Simulation summary

Within r2SCAN+D3(BJ), Sn2V2SSe7 [No. 156] (constrained to the Ti2V2SSe7 lattice) is found to have a mean distance to the nearest neighbour of 2.567 Å and a mean distance from the Sn site to its 6 nearest neighbours of 2.664 Å.